DFT results

At the the bands' velocities (r2SCAN, with PBEsol's spin-orbit correction) level, Al2 Si4 W3 in C2 shows a plasma frequency ωp (r²SCAN, with any spin-orbit correction) of 2.73 eV.
According to the bands' velocities (r2SCAN, with PBEsol's spin-orbit correction), Mo1 S5 Se1 Ta2 in Cm has a plasma frequency ωp (r²SCAN, with any spin-orbit correction) of 2.61 eV.
According to the bands' velocities (r2SCAN, with PBEsol's spin-orbit correction), Ru1 Ta4 W3 in Pmmm has a plasma frequency ωp (r²SCAN, with any spin-orbit correction) of 5.42 eV.
According to the bands' velocities (r2SCAN, with PBEsol's spin-orbit correction), Zr2SiSb3 in P-4m2 has a plasma frequency ωp (r²SCAN, with any spin-orbit correction) of 3.20 eV.
According to the bands' velocities (r2SCAN, with PBEsol's spin-orbit correction), La3 O1 Sb1 in Pm3̄m has a plasma frequency ωp (r²SCAN, with any spin-orbit correction) of 5.24 eV.
At the the bands' velocities (r2SCAN, with PBEsol's spin-orbit correction) level, Hf1 Sb1 Zr1 in Pnma shows a plasma frequency ωp (r²SCAN, with any spin-orbit correction) of 2.80 eV.
According to the bands' velocities (r2SCAN, with PBEsol's spin-orbit correction), Bi1 Se4 Te1 in P2/m has a plasma frequency ωp (r²SCAN, with any spin-orbit correction) of 2.53 eV.
At the the bands' velocities (r2SCAN, with PBEsol's spin-orbit correction) level, Hf2TiN in Immm shows a plasma frequency ωp (r²SCAN, with any spin-orbit correction) of 3.61 eV.
At the the bands' velocities (r2SCAN, with PBEsol's spin-orbit correction) level, Si1 Tc2 W1 in Fm3̄m shows a plasma frequency ωp (r²SCAN, with any spin-orbit correction) of 3.53 eV.
According to the bands' velocities (r2SCAN, with PBEsol's spin-orbit correction), Bi1 La1 Sn1 in Cmcm has a plasma frequency ωp (r²SCAN, with any spin-orbit correction) of 3.47 eV.
According to the bands' velocities (r2SCAN, with PBEsol's spin-orbit correction), B19 AuCd has a plasma frequency ωp (r²SCAN, with any spin-orbit correction) of 8.63 eV.
At the the bands' velocities (r2SCAN, with PBEsol's spin-orbit correction) level, TaWC in P3m1 shows a plasma frequency ωp (r²SCAN, with any spin-orbit correction) of 5.74 eV.
According to the bands' velocities (r2SCAN, with PBEsol's spin-orbit correction), Lu2 N1 Zn1 in Cmcm has a plasma frequency ωp (r²SCAN, with any spin-orbit correction) of 3.07 eV.
At the the bands' velocities (r2SCAN, with PBEsol's spin-orbit correction) level, Ta3Zn in Fm-3m shows a plasma frequency ωp (r²SCAN, with any spin-orbit correction) of 3.30 eV.
At the the bands' velocities (r2SCAN, with PBEsol's spin-orbit correction) level, Ta1 Tc2 Ti1 in Fm3̄m shows a plasma frequency ωp (r²SCAN, with any spin-orbit correction) of 6.25 eV.
According to the bands' velocities (r2SCAN, with PBEsol's spin-orbit correction), Hf1 Ir1 Si1 in Pnma has a plasma frequency ωp (r²SCAN, with any spin-orbit correction) of 2.64 eV.
According to the bands' velocities (r2SCAN, with PBEsol's spin-orbit correction), Ag1 Se3 Sn2 in Immm has a plasma frequency ωp (r²SCAN, with any spin-orbit correction) of 3.78 eV.
According to the bands' velocities (r2SCAN, with PBEsol's spin-orbit correction), N5 Sc4 Ta1 in Immm has a plasma frequency ωp (r²SCAN, with any spin-orbit correction) of 4.48 eV.
At the the bands' velocities (r2SCAN, with PBEsol's spin-orbit correction) level, Hf3 Ru2 in I4/mmm (spin-orbit: if heavy) shows a plasma frequency ωp (r²SCAN, with any spin-orbit correction) of 3.54 eV.